Simulation summary

Task: estimate the r²SCAN result for CsRh<sub>2</sub>P<sub>2</sub> (I4/mmm, no. 139) (element: Rh).
Answer: mean screening shift of Rh 3d5/2 0.25 eV

Q: What does r²SCAN give for Th2RhSiP (P63/mmc) (element: Rh)?
A: The mean screening shift of Rh 3d5/2 is 0.38 eV.